ZrTi5N6 (C2/m) by PET-OMat-S (machine-learned potential) → cell volume per atom 10.1 Å³ per atom
ordered W0.75Mo0.25Se2 (P-6m2) by LDA → calculated electronic band gap 0.85 eV
ordered GaSe0.5S0.5 (P3m1), [1-100] axis strained uniaxially by +2% by HSE06@PBE → calculated electronic band gap 1.67 eV
Ga3AlP4 (R3m), at 1.5 GPa by PBE → a 3.869 Å, unit-cell edge length c 75.79 Å, density 3.651 g/cm3, mean nearest-neighbour distance 2.368 Å, shortest bond length from Ga to its first coordination sphere 2.367 Å, maximum first-shell bond length around gallium 2.374 Å
CaMg2AsBi (P3m1) by LDA → formation energy -0.77 eV/atom
chalcopyrite ZnSiP2 (I-42d) by GLLB-SC → hole eff. mass (directional harmonic avg.) 0.296 m_0; vs experimental value: hole mass = 0.4 m_e (300 K, Hall effect)
zinc blende MnN (F-43m), (110) biaxial strain, ε∥ = +2%, ε⊥ = 0 by PBE → Fermi-surface average of vF 1.285 10⁵ m/s
Ta2IrAl (Pmmm), at the lattice parameters of Ta2CuAl by PBE → density of states N(E) averaged over approximately EF ± 0.2 eV 0.626 states/eV per atom